With r²SCAN with a full core hole, we obtain for an O atom (neighbours Zn at 1.92 Å (which has 4 O), Ga at 1.99 Å (5 O), In at 2.05 Å (4 O), Zn at 2.14 Å (5 O); 1.76 Å from the defect) at an O vacancy (charge +2; the missing O was bonded to 2 In and 2 Zn; nearest metals Zn at 1.6 Å, Zn at 1.9 Å, In at 2.5 Å, In at 2.6 Å and Ga at 3.0 Å) in amorphous InGaZnO4 quenched at 270 K/ps (remark: such values missed their lab check; a learned potential made the glass; includes a lasting rearrangement of the glass) a chemical shift of the O K absorption edge onset vs. the same atom with the defect absent of -0.44 eV and a centre-of-gravity shift of the O K-edge absorption spectrum with respect to the same atom in the defect-free cell of 0.26 eV.